Compound & Space group & System & Method & Heat of formation [eV/atom] & experimental value \\
\hline
CaScPd$_{2}$ & #225 & - & DFT (r2SCAN) & -0.73 & - \\
scheelite-type lithium samarium molybdate & #82 & - & hybrid DFT (HSE06) & -2.41 & - \\
Ca3ZnO4 & P63mc & - & DFT (r2SCAN) & -2.69 & - \\
CaZn2N2 & P-3m1 & - & DFT (r2SCAN) & -0.55 & - \\
BaAg$_{2}$SnS$_{4}$ & #23 & - & DFT (r2SCAN) & -0.93 & - \\
Y$_{2}$SiP & #63 & - & r2SCAN+rVV10 & -1.39 & - \\
AuInSe$_{2}$ & #166 & - & r2SCAN+rVV10 & -0.38 & - \\
CaVO$_{2}$ & #141 & - & r2SCAN+U & -2.67 & - \\
Mn3AsH & P4/mmm & - & DFT (r2SCAN) & -0.16 & - \\
Cd$_{2}$GeTe$_{4}$ & #82 & - & r2SCAN+rVV10 & -0.31 & - \\
Y$_{5}$N & #166 & - & DFT (r2SCAN) & -0.58 & - \\
cubic zirconium oxysulfide & - & - & r2SCANh & -2.84 & - \\
AuAl & #62 & - & DFT (r2SCAN) & -0.40 & AuAl (phase not stated): formation enthalpy -18.5 kcal/mol (298 K) \\
Ti$_{2}$W$_{2}$C$_{3}$ & #12 & - & DFT (r2SCAN) & -0.58 & - \\
CdTiO3 & Pnma & - & hybrid DFT (HSE06) & -2.35 & CdTiO3 (hexagonal, R-3): formation enthalpy -1186.6 kJ/mol (298 K) \\
Ti$_{4}$PN$_{3}$ & #194 & - & DFT (r2SCAN) & -1.73 & - \\
Tl$_{2}$GeS$_{3}$ & #2 & - & DFT (r2SCAN) & -0.51 & - \\
Li2Mn3(BO3)3 & P-1 & - & r2SCAN+U & -2.38 & - \\
CsAs5S8 & Cm & - & r2SCAN+rVV10 & -0.28 & - \\
ScV$_{2}$O$_{4}$ & #141 & - & r2SCAN+U & -2.90 & - \\
Ca$_{6}$HfO$_{8}$ & #225 & - & hybrid DFT (HSE06) & -3.15 & - \\
samarium orthoantimonate & #2 & - & r2SCANh & -2.61 & - \\
Cu$_{2}$InAlS$_{4}$ & #82 & - & hybrid DFT (HSE06) & -0.81 & - \\
CdAlSbTe & #160 & nonmagnetic calculation & r2SCANh & -0.25 & - \\